First-principles data

With r²SCAN-L, we obtain for V(Nb)^0 in cubic NbCo4Ni (F-43m, #216) (cell size N_atoms = 24) a DOS within ~0.4 eV of EF of 1.251 states/eV per atom, a spin polarisation near the Fermi level of -63.08 %, a net spin magnetization integrated over the cell of 24.65 μB and a highest spin moment of any atom of 1.597 μB.
Calculations on BaZn2InSn (P4/nmm) with PET-OMAD-S (machine-learned potential) yield a lowest optical phonon frequency at Γ (imaginary shown as negative) of 18.62 cm^-1.